Simulation summary

DFT-PBE run on RuNiGe₂ in No. 4, P = 4 GPa finished: longest Ru–neighbour distance in the first coordination sphere = 3.017 Å, dilatation ΔV/V = -2.378 %
DFT-r2SCAN run on Ta5NbRu6 in C2/m, at 4 GPa finished: longest Ru–neighbour distance in the first coordination sphere = 3.218 Å, dilatation ΔV/V = -1.500 %
DFT-PBE run on GeRuSe₄ in No. 65, P = 1 GPa finished: longest Ru–neighbour distance in the first coordination sphere = 2.496 Å, dilatation ΔV/V = -1.507 %
DFT-PBEsol run on Ru₂IrAg in No. 25, biaxially strained by +1% in the (001) plane finished: longest Ru–neighbour distance in the first coordination sphere = 2.998 Å, relative change in the (001) interplanar spacing = -0.945 %
DFT-PBE run on Ru₁₁Mo in No. 25, uniaxially strained by +1% along [100] finished: longest Ru–neighbour distance in the first coordination sphere = 2.759 Å, average transverse strain = -0.240 %
DFT-PBE run on Mo₂Ru₅Co in No. 38 finished: longest Ru–neighbour distance in the first coordination sphere = 2.799 Å
DFT-PBE run on RuNiCu in No. 42, P = 15 GPa finished: longest Ru–neighbour distance in the first coordination sphere = 3.031 Å, dilatation ΔV/V = -6.296 %
DFT-PBEsol run on RuMnO₄ in No. 47 finished: longest Ru–neighbour distance in the first coordination sphere = 1.945 Å
rVV10 run on ordered RuCl₁.₅Br₁.₅ in No. 38, biaxially strained by +2.4% in the (001) plane finished: longest Ru–neighbour distance in the first coordination sphere = 2.529 Å, relative change in the (001) interplanar spacing = -1.559 %
DFT-r2SCAN run on Nb₂Ru₄CuAl₃ in No. 38 finished: longest Ru–neighbour distance in the first coordination sphere = 3.127 Å
DFT-PBE run on TiTaNb5Ru7 in Amm2, +1% uniaxial strain along [100] finished: longest Ru–neighbour distance in the first coordination sphere = 3.113 Å, average transverse strain = -0.318 %
DFT-PBE run on double perovskite LiLa₂RuO₆, biaxially strained by -0.75% in the (100) plane (remark: not the ground state) finished: longest Ru–neighbour distance in the first coordination sphere = 1.976 Å, relative change in the (100) interplanar spacing = 0.542 %